| Compound | Space group | System | Method | Remark | Result |
|---|---|---|---|---|---|
| PtPdSi<sub>2</sub> | Pmn2<sub>1</sub> | (100) slab, 5.3 Å film | GGA-PBE | - | workfunction 4.7 eV |
| HfGa<sub>2</sub> | I4<sub>1</sub>/amd | (001) slab, 12.6 Å film | GGA-PBEsol | - | specific surface energy 1.5 J m-2 |
| Nb<sub>2</sub>CAs MAX phase | - | carbon-site nitrogen (N<sub>C</sub>), 25% N | SCAN | - | density of states within about 0.4 eV of the Fermi energy 0.383 states/eV per atom |
| Mg<sub>2</sub>Hg<sub>2</sub>ZnTe<sub>5</sub> | Cm | - | GGA-PBEsol | - | lattice parameter a 14.95 Å; lattice parameter b 4.524 Å; lattice constant c 11.08 Å; mass density 5.861 g/cm³; nearest-neighbor distance averaged over all atoms 2.730 Å; lattice parameter β (conventional cell) 119.3 ° |
| MgZnSi2N4 | Pc | neutral Si vacancy (site 1 of 2), 32-atom cell, from the pure elements | GGA-PBEsol | - | E<sub>form</sub> 11.7 eV |
| Fe<sub>3</sub>MnPtNi | P4mm | (110) slab, 5.4 Å film | SevenNet-0 (machine-learned potential) | - | specific surface energy 1.7 J m-2 |
| Nb<sub>2</sub>VC<sub>3</sub> | Immm | - | PET-MAD-S 1.6 (machine-learned potential) | - | transverse sound velocity v<sub>t</sub> of the polycrystalline aggregate 4.707 km s⁻¹; Debye temperature from elastic constants 707.9 K |
| 2H-molybdenum diselenide | - | neutral molybdenum-on-selenium antisite defect (Mo<sub>Se</sub>), under +3.6% of biaxial strain in the (0001) plane, 24-atom cell | rev-vdW-DF2 | - | max. atomic spin moment m<sub>s</sub> 1.401 μB |
| InSc2N3 | P3m1 | (11-20) surface, 6.9 Å film | optB88-vdW | - | electron affinity χ 3.1 eV |
| D019 Fe3Sn | P63/mmc | Zn substituting for Sn, 25% Zn | GGA-PBE | - | lattice parameter a 5.394 Å; lattice constant c 4.304 Å; average distance from the dopant site to its 12 nearest neighbors 2.692 Å; relative change in volume per atom -3.905 % |
| cubic strontium titanate | - | titanium-site vanadium, 25% V | GGA-PBEsol | - | lattice parameter a 3.878 Å; average distance from the dopant site to its 6 nearest neighbors 1.908 Å; relative change in volume per atom -1.399 % |
| LiSbSe<sub>2</sub> | - | selenium-site bismuth (Bi<sub>Se</sub>) (6-fold site) in a sheet, 1 in 16 | GGA-PBE | doubtful: it includes the strain energy of another functional's geometry | substitution energy 2.1 eV |